Calculated properties

According to r2SCAN+rVV10, a surface Hf atom (bonded to 6 O, and to O of the adsorbate; 1.6 Å below the adsorbate-free surface's top heavy atom) beside the adsorbed product of the step O-Hf(NEtMe)3* + H2O → O-Hf(NEtMe)2(OH)* + HNEtMe (earlier: Hf(NEtMe)4 binds at O-H and loses NEtMe as HNEtMe) on monoclinic HfO₂(1̄11) hydroxylated to 2.3 bridged and 2.3 terminal OH groups/nm² (coverage 0.76 per nm²) (remark: the product may have lower forms) has a shortest bond length Hf-O of 2.01 Å, a longest bond length Hf-O of 2.22 Å and a bond length Hf-O (to the adsorbate) of 2.17 Å.